When the reaction Sn-O + HF → Sn-F + H-O of one molecule with one Sn-O bond in glassy ZnSnO$_3$ (one site chosen for a low-lying TS, bond length 2 Å, attacked Sn neighbors: 5 O, leaving O neighbors: 2 Sn + 1 Zn, angles to the bond: 126°, 132°) is calculated with r2SCAN+rVV10 (remark: this method missed its lab check on reaction energies; a learned potential made the glass; the search is unsure in glasses with a metal; the molecule falls apart with no barrier; the attacked bond doesn't fully break), the reaction Gibbs energy at 25 °C and 1 bar partial pressure of each gas is 0.27 eV, the reaction Gibbs energy at 400 °C and 1 bar partial pressure of each gas is 0.86 eV and the reaction Gibbs energy at 900 °C and 1 bar partial pressure of each gas is 1.61 eV.
We ran r2SCAN+rVV10 on the reaction S-S + NH3 → S-NH2 + H-S of one molecule with one S-S bond in glassy GeS$_2$ (at one 2.05 Å bond picked for a low transition state and for a low product, with the attacked S bonded to 1 S and 1 Ge, and the leaving S to 1 S and 1 Ge at an angle of 104° to the bond) (remark: this method missed its lab check on reaction energies; a learned potential made the glass; other bonds change too) and found that its reaction Gibbs energy at 25 °C and 1 bar partial pressure of each gas is 0.03 eV, its reaction Gibbs energy at 400 °C and 1 bar partial pressure of each gas is 0.62 eV and its reaction Gibbs energy at 900 °C and 1 bar partial pressure of each gas is 1.37 eV.
When the reaction Al-O + H2S → Al-SH + H-O of one molecule with one Al-O bond in glassy LaAlO$_3$ (attack on Al in one AlO4 unit, breaking a representative 1.78 Å bond to O with 2 Al and 2 La neighbors at 95°, 100° and 135° to that bond) is calculated with r2SCAN+rVV10 (remark: this method missed its lab check on reaction energies; a learned potential made the glass; other bonds change too; the search is unsure in glasses with a metal; the molecule falls apart with no barrier; includes a lasting rearrangement of the glass), the reaction Gibbs energy at 25 °C and 1 bar partial pressure of each gas is 3.22 eV, the reaction Gibbs energy at 400 °C and 1 bar partial pressure of each gas is 3.87 eV and the reaction Gibbs energy at 900 °C and 1 bar partial pressure of each gas is 4.70 eV.
When the reaction As-Se + HF → As-F + H-Se of one molecule with one As-Se bond in amorphous As2Se3 (at one 2.41 Å bond picked for a low transition state, with the attacked As bonded to 3 Se, and the leaving Se to 2 As at an angle of 89° to the bond) is calculated with r2SCAN+rVV10 (remark: this method missed its lab check on reaction energies; a learned potential made the glass), the reaction Gibbs energy at 25 °C and 1 bar partial pressure of each gas is 0.51 eV, the reaction Gibbs energy at 400 °C and 1 bar partial pressure of each gas is 1.03 eV and the reaction Gibbs energy at 900 °C and 1 bar partial pressure of each gas is 1.68 eV.